Calculated properties

crystal; symmetry; system; method; remark; result; measured
TiN; Fm-3m; kink in the step along [010] on the (100) surface, unreconstructed, from the vicinal (21 -1 5) surface with kinks 10.5 Å apart and terraces 8.8 Å wide, mean of its two sorts of kink; PBEsol; the same calculation in r2SCAN+rVV10 missed its lab check; kink formation energy 547 meV; -
(110)-oriented rock-salt MgO/BeO superlattice; -; 5 and 1 cation planes in turn, stress-free, space group Pm, pseudocubic axes a ≤ b, single domain at 0 K and fixed strain; r2SCAN+rVV10 with PBEsol's Born charges and ε∞; "not checked against measurements; r2SCAN+rVV10 misses the rise in permittivity seen in real (Be,Mg)O films"; "permittivity between fields of ±1 MV/cm (normal to the layers) 8.69; polarization induced by 1 MV/cm (normal to the layers) 0.68 μC/cm²; energy density stored at 1 MV/cm (normal to the layers) 0.34 J/cm³"; -
one V atom on free-standing monolayer 1T-ZrS2 with one S vacancy in the upper face; -; where it lands from above; r2SCAN+rVV10; this method missed its lab check; height above the sheet's mid-plane 2.22 Å; -
bare Si(100), with buckled dimers (p(2×2)); -; "band of the rock of CH3 bonded to C (mixed with the C-C stretch of CH3 bonded to C; N-C stretch of CH3 bonded to N; the 3rd highest in wavenumber of 4 such; 2 modes per cell) at the reacting site after the step Hf(NEtMe)4 → Hf(NEtMe)3* + NEtMe*, 1.2 nm² cell"; PBEsol; the product may have lower forms; harmonic wavenumber (intensity-weighted mean) 998 cm-1; -
cubic indium antimonide (InSb); F-43m; antiphase boundary on (110), laterally shifted from the ideal geometry, 3% out-of-plane compression, constant-stress work term included; LDA on r2SCAN geometries; not checked against measurements; fault energy 201 mJ/m²; -
rutile TiO2 supercell (12 formula units) containing 1 oxygen vacancy and 2 La substituting for Ti; -; lowest-energy arrangement identified, zero stress, space group P1, ideal rutile cell setting with a ≤ b; PBEsol on r2SCAN+rVV10 geometries; "not checked against measurements; the rutile cell is probably only metastable; the rutile cell is partly reconstructed; the rutile cell can't hold a distortion that may lower it"; "mean Born effective charge of O along a -2.65 e; mean Born effective charge of O along b -2.85 e; mean Born effective charge of O along c -2.98 e"; -
wurtzite gallium nitride; P63mc; pair made of a fluorine-on-nitrogen substitution and hydrogen in an interstitial position, defect charge of +1; r2SCAN; such values missed their lab check; "initial-state N 1s binding-energy shift from the perfect crystal (mean over 2 atoms 3.0 Å from the defect's centre) 0.37 eV; initial-state N 1s binding-energy shift from the perfect crystal (mean over 2 atoms 3.1 Å from the defect's centre, the lower in value of 2 sorts there) 0.32 eV; initial-state N 1s binding-energy shift from the perfect crystal (one atom 3.1 Å from the defect's centre, the higher in value of 2 sorts there) 0.57 eV; initial-state N 1s binding-energy shift from the perfect crystal (one atom 3.2 Å from the defect's centre, the lower in value of 2 sorts there) 0.51 eV; initial-state N 1s binding-energy shift from the perfect crystal (mean over 2 atoms 3.2 Å from the defect's centre, the higher in value of 2 sorts there) 0.65 eV; initial-state N 1s binding-energy shift from the perfect crystal (one atom 3.3 Å from the defect's centre) 0.57 eV"; -
one excess Ru atom in organosilicate low-k dielectric (SiCOH) with 1/4 of bridges as CH2; -; charge state -1, E_F at midgap, averaged over the lowest-energy site of each cell; HSE06 on r2SCAN geometries; "not checked against measurements; the glass is a bond-switching model"; solution energy (against a free Ru atom) 0.08 eV; -
fluorinated (-111) surface of monoclinic HfO2 with 18.3 F atoms per nm²; -; "surface Hf atom (bonded to 4 F and 4 O; 2.3 Å below the adsorbate-free surface's top heavy atom) beside intact adsorbed iPrOH, coverage = 0.76/nm2"; r2SCAN ΔSCF on r2SCAN+rVV10 geometries; "its lab check passed, but had no case like this; the surface is metastable, as it has a lower form; its calibration, in a metal, may not carry over; a bond of the surface opens; less sure for a transition metal in a compound"; core-level Hf 4f7/2 binding energy (from the vacuum level of the adsorbate-free surface, calibrated to one measured line) 24.84 eV; -
a free-standing (001) film of 8 cation layers cut from polar orthorhombic (Pca21) Hf0.5Zr0.5O2; -; polar axis c, Hf and Zr in alternate planes, bare, faces named by its polarization as cut; r2SCAN+rVV10; not checked against measurements; energy of the crystal that it was cut from relative to the bulk monoclinic (P21/c) phase 39.3 meV per cation; -
interstitial O in amorphous Ga-Zn-O with an Ga/Zn atomic ratio of 1/2; -; site forming a peroxide in charge state 0, one O bonded to Ga (1.89 Å) and Zn (1.98 Å), the other to two Zn (1.96 and 1.98 Å); HSE06 (relaxed in HSE06); "a learned potential made the glass; not checked against measurements, and a related check on crystals missed; one site in one model"; effective correlation energy U -0.29 eV; -
amorphous ZrO2 on amorphous SiO2; -; "Zr atom (bonded to 7 O at 2.01 to 2.40 Å; 3.0 Å into the amorphous ZrO2 from the interface) in a stack"; HSE06 ΔSCF; "atoms' shifts narrowly missed their lab check; one small model of the interface"; core-level Zr 3d binding-energy shift (relative to the mean line inside the amorphous ZrO2) -0.17 eV; -
thiophene adsorbed on amorphous SiO2 with 4.1 Si-CH3 per nm²; -; molecular adsorption, coverage 0.69 nm⁻²; HSE06-D3//r2SCAN+rVV10; "not checked against measurements; one small patch, and a learned potential made the glass"; adsorption energy (negative if bound) -0.71 eV; -
diamond-cubic germanium; Fd-3m; substitutional nickel impurity, overall spin moment 1 μB when the defect charge is -1, 2 μB when it is -2; r2SCAN; "the spin is unsure; this method missed its lab check"; "transition level above valence band (-1/-2) 0.36 eV; transition level below conduction band (-1/-2) 0.09 eV"; Ge (Fd-3m): defect level above the valence band = 0.44 eV (for Ni, acceptor, second ionization level (E2)), defect level below the conduction band = 0.3 eV (for Ni, double acceptor, doubly charged A2-, resistivity)
cubic ruthenium aluminide (RuAl); Pm-3m; (111) face, outer planes as cut: Ru/Al/Ru/Al at depths of 0.0/0.9/1.7/2.6 Å; RPBE//rev-vdW-DF2; not checked against measurements; surface energy (at mid-range chemical potentials) 3.0 J/m²; -
amorphous In-Ga-Zn oxide (In:Ga:Zn = 4:1:1); -; "O atom (bonded to 3 In; 3.80 Å from the defect) at an O vacancy holding two H (charge +2; as one H on metal and a hydroxyl; the missing O was bonded to 4 In; nearest metals In at 2.1 Å, In at 2.2 Å, In at 2.3 Å, In at 2.7 Å and In at 3.6 Å)"; r2SCAN; "not checked against measurements; a learned potential made the glass; includes a lasting rearrangement of the glass; without the cell's charged background, about 0.2 eV higher per unit of positive charge; with the core hole its sign may differ"; "initial-state O 1s binding-energy shift (relative to its element's mean in the defect-free film) -0.22 eV; initial-state O 1s binding-energy shift (relative to the same atom without the defect) -0.03 eV"; -
polar orthorhombic (Pca21) Hf0.5Zr0.5O2 with Mg on 3.12% of the cation sites and compensating vacancies on 1.56% of the O sites; -; stress-free, one quasi-random Zr16Hf15MgO63 cell, uniform polarization reversal with the polar and spacer layers swapping roles; r2SCAN+rVV10; "not checked against measurements; another path to the same state is lower"; switching barrier 103.4 meV per formula unit; -
low-density a-InGaZnO4 (ρ = 4.75 g/cm³); -; O atom (bonded to 1 In and 3 Zn at 2.04 to 2.12 Å), defect-free, melt-quenched sample 4; r2SCAN with semicore states; "such values missed their lab check; a learned potential made the glass"; quadrupole coupling C_Q of ¹⁷O 2.56 MHz; -
cubic indium oxide; -; interstitial oxygen, charge +1, spin 1/2, about C1 symmetry, nucleus: O with 1 O at 1.32 Å and 2 In at 2.20 to 2.27 Å, 1.32 Å from the atom with the most spin; HSE06; -; net p spin on the atom (in its PAW sphere) 0.324 electrons; -
H-covered Si(001)-2×1, with one Ge atom just under the site; -; reaction H* + H* → H2(g) (recombinative desorption) at the two atoms of one dimer (Si-H and Si-H), 2.36 nm² cell; transition-state theory on r2SCAN+rVV10; this method missed its lab check on barriers; "log10 of the rate constant of crossing the barrier in s⁻¹ (400 °C) -6.2; log10 of the rate constant of crossing the barrier in s⁻¹ (600 °C) -1.7; log10 of the rate constant of crossing the barrier in s⁻¹ (800 °C) 1.2; log10 of the rate constant of crossing the barrier in s⁻¹ (1000 °C) 3.1"; -
h-boron nitride; P63/mmc; titanium in an interstitial position, μ_i = μ_i(pure element) for every species; r2SCAN+rVV10 with HSE06 band edges; "a lower state may be missing; not checked against measurements"; "formation energy with Fermi level in mid gap 2.42 eV; most stable charge with Fermi level in mid gap 1 e"; -
tetragonal (P42/nmc) Hf0.25Zr0.75O2 with Ba on 6.25% of the cation sites and compensating vacancies on 3.12% of the O sites; -; stress-free, one quasi-random Zr23Hf7Ba2O62 cell; PBEsol; "not checked against measurements; the tetragonal cell is distorted, and is tetragonal only on average"; mean optical permittivity 5.38; -
Cu3Al; Pmmn; -; RPBE on rescaled r2SCAN geometries; -; bulk density of states at the Fermi level 0.336 states/(eV atom); -
gaseous InF3⁺; -; doublet, cation of: indium trifluoride; ωB97X-D3(BJ); -; "shortest In-F distance (center to ligand) 1.855 Å; longest In-F distance (center to ligand) 1.995 Å; smallest F-In-F angle 60 degrees; largest F-In-F angle 151 degrees"; -